crystal  space group  system  functional  remark  result
polar orthorhombic (Pca21) HfO2 with Sc on 12.5% of the cation sites and compensating vacancies on 3.12% of the O sites  -  (001) film at +2% biaxial strain, one quasi-random Hf28Sc4O62 cell  r2SCAN+rVV10  not checked against measurements  average low-frequency dielectric constant at constant strain 23.9; εzz^S (static, z along the film normal) 26.3; mean optical dielectric constant 4.65; clamped static relative permittivity along a (long axis) 20.8; ε22(0), electronic plus ionic, at fixed strain 24.5; clamped static relative permittivity along the polar axis c 26.3
electron-impact dissociative attachment of SnH2(C2H4) gas forming SnH(C2H4) and H⁻  -  -  B2GP-PLYP-D3(BJ)//ωB97X-D3(BJ)  not checked against measurements  thermodynamic threshold (T = 0 K) 2.00 eV
Ru(0001), with a quarter layer of O in hcp hollows (2×2)  -  surface Ru atom (bonded to 9 Ru, and to C of the adsorbate; 1.2 Å below the adsorbate-free surface's top heavy atom; one of 2 alike) beside intact adsorbed MgCp2, coverage 0.99 per nm²  r2SCAN ΔSCF on r2SCAN+rVV10 geometries  its lab check passed, but had no case like this; partly dissociated, with a bond stretched by over 18%  Ru 3d5/2 core-level binding energy relative to EF (calibrated against one experimental peak) 279.60 eV; binding energy offset of the ruthenium 3d5/2 photoemission peak from the substrate's own peak -0.39 eV; initial-state contribution to the Ru 3d5/2 core-level shift relative to the substrate peak -0.36 eV; screening component of the substrate-referenced ruthenium 3d5/2 binding-energy shift -0.03 eV
clean (110) surface of tungsten  -  reaction PhCOOH → C7H5O2* + H* (by O-H scission; PhCOOH = benzoic acid), 1.13 nm² cell, gas at 10 Pa  transition-state theory on r2SCAN+rVV10  this method missed its lab check on sticking probabilities  Arrhenius activation energy for reaction from the adsorbed state (250 °C) 0.28 eV; log10 of the prefactor of the reaction from the adsorbed state in s⁻¹ at 250 °C 13.1; log10 of the rate constant from the adsorbed state in s⁻¹ at 250 °C 10.4; log10(k_rev/s⁻¹) at 250 °C -3.5; log10 of the reaction probability per impingement at T = 250 °C 0.0
Cu2O(100) with 5.6 bridging OH per nm² (a model of copper's native oxide) versus amorphous SiO2 with 4.1 OH per nm²  -  initial uptake of HfCl4 after the inhibitor (dimethylamino)trimethylsilane (100 Pa; a layer with a one-molecule gap in each cell wherever it stays), precursor at 10 Pa  transition-state theory on HSE06-D3(BJ)//r2SCAN+rVV10 (no better than guessing on published processes)  r2SCAN+rVV10 missed its lab check on sticking probabilities; first steps on ideal surfaces, not a film's selectivity; one patch of a glass that a learned potential made; the slab has a lower form; this approach missed its lab check on selectivity; uptake on SiO2 may be too high  log10(rate on oxidised Cu / rate on SiO2) at 150 °C 1.0; log10(rate on oxidised Cu / rate on SiO2) at 250 °C 1.7
titanium silicide TiSi  Pnma, #62  F(i) migration, in the slowest direction, along [001]  RPBE + harmonic transition-state theory on rescaled r2SCAN geometries and vibrations  not checked against measurements; most of the impurity would be trapped at vacancies, so a measured diffusivity would be lower  base-10 logarithm of the diffusivity D (m²/s) at 100 °C -24.7; base-10 logarithm of the diffusivity D (m²/s) at 400 °C -16.4; base-10 logarithm of the diffusivity D (m²/s) at 800 °C -12.6; activation energy for diffusion from the Arrhenius slope at 400 °C 1.38 eV; log₁₀ of the diffusivity prefactor in m²/s at 400 °C -6.1
gas-phase dissociation LaMe3⁺ → LaMe2 + CH3⁺  -  -  ωB97M-V//ωB97X-D3(BJ)  not checked against measurements  E_diss at 0 K 5.24 eV
polar Pca2₁ ZrO2 with cation-site Al and anion-site F fractions of 6.25% and 3.12% respectively  -  stress-free, one quasi-random Zr30Al2O62F2 cell, lowest unconstrained path found for polarization reversal in 32 formula units  r2SCAN+rVV10  not checked against measurements  ferroelectric switching energy barrier 33.5 meV per formula unit